Q: What does MACE-MPA-0 (machine-learned potential) give for CdSn4Se2Te3 [R3m]?
A: The formation energy is -0.36 eV per atom.

Task: estimate the TM result for Ni6MnFe5 [Immm] (remark: doubtful: it includes the strain energy of another functional's geometry).
Answer: formation energy -0.05 eV per atom

Task: estimate the PBEsol result for Zn3BeS4 [P-43m].
Answer: formation energy -0.87 eV per atom

Q: What does PBEsol give for HfAuGa [P-62m]?
A: The formation energy is -0.48 eV per atom.

Task: estimate the MACE-MPA-0 (machine-learned potential) result for Ga3RuSc3Ge2 [P-62m].
Answer: formation energy -0.70 eV per atom

Q: What does MACE-MPA-0 (machine-learned potential) give for Mn3Pt3Hf2 [Pmmm]?
A: The formation energy is -0.64 eV per atom.

Q: What does PBEsol give for Zn4SSe2Te [R3m]?
A: The formation energy is -0.60 eV per atom.

Task: estimate the PBEsol result for Ga3Al5N7As [R3m].
Answer: formation energy -0.89 eV per atom

Q: What does LDA give for UMn2 [Imma]?
A: The formation energy is -0.07 eV per atom.

Task: estimate the PBEsol result for ZnV3 [Pm-3m].
Answer: formation energy 0.06 eV per atom

Task: estimate the WC result for Sn2InCuO6 [R3] (remark: doubtful: it includes the strain energy of another functional's geometry).
Answer: formation energy -1.42 eV per atom

Task: estimate the r2SCAN result for GaIn5N3As3 [P3m1].
Answer: formation energy 0.19 eV per atom